DFT results

RbKPtI6 (F-43m), uniaxially strained by +1.5% along [111], zero transverse strain | GGA-PBEsol (remark: doubtful: the gap is so narrow that the bands may be inverted) | hole mass (harmonic mean over directions) 0.747 m_e
ZnSnPbCl6 (P312) | WC (remark: doubtful) | hole mass (harmonic mean over directions) 0.627 m_e
α-WO3 (P4/nmm) | WC (remark: doubtful) | hole mass (harmonic mean over directions) 1.681 m_e
In2ClBr, isolated sheet, biaxial in-plane strain ε = +1% | GGA-PBEsol | hole mass (harmonic mean over directions) 0.493 m_e | energy relative to the unstrained cell 0.376 meV/atom | mean in-plane stress, positive in tension 0.211 N/m
MgCdCu4Si2Se8 (Pm), +1% biaxial strain in the (001) plane | GGA-PBEsol | hole mass (harmonic mean over directions) 0.271 m_e | energy relative to the unstrained cell 1.436 meV/atom | mean in-plane stress, positive in tension 1.091 GPa
Sc5AlN6 (P31m) | r²SCAN | hole mass (harmonic mean over directions) 0.390 m_e
Cs3ZnCl5 (I4/mcm), uniaxial strain ε = +3% along [110] | GGA-PBEsol (remark: doubtful) | hole mass (harmonic mean over directions) 2.181 m_e
In4GaBP6 (Cm) | GGA-PBEsol | hole mass (harmonic mean over directions) 0.133 m_e